Crystal  Space group  Case  Method  Result
alpha-Al$_2$O$_3$  -  $\mathrm{Si_{Al}}$-$\mathrm{C_{Al}}$ complex  r²SCAN  binding energy E$_b$ ($\mathrm{C_{Al}}^{2+}$ + $\mathrm{Si_{Al}}^{1+}$ ⇌ ($\mathrm{C_{Al}}$-$\mathrm{Si_{Al}}$)$^{3+}$, > 0 is attractive) -0.13 eV; binding energy E$_b$ ($\mathrm{C_{Al}}^{1+}$ + $\mathrm{Si_{Al}}^{1+}$ ⇌ ($\mathrm{C_{Al}}$-$\mathrm{Si_{Al}}$)$^{2+}$, > 0 is attractive) 0.41 eV; binding energy E$_b$ ($\mathrm{C_{Al}}^{0}$ + $\mathrm{Si_{Al}}^{1+}$ ⇌ ($\mathrm{C_{Al}}$-$\mathrm{Si_{Al}}$)$^{1+}$, > 0 is attractive) 0.74 eV; binding energy E$_b$ ($\mathrm{C_{Al}}^{1-}$ + $\mathrm{Si_{Al}}^{1+}$ ⇌ ($\mathrm{C_{Al}}$-$\mathrm{Si_{Al}}$)$^{0}$, > 0 is attractive) 1.08 eV
Mn$_3$Sb$_4$(N$_2$H$_4$)$_2$(OH)$_2$S$_8$  No. 2  -  r²SCAN+rVV10  formation enthalpy -0.55 eV per atom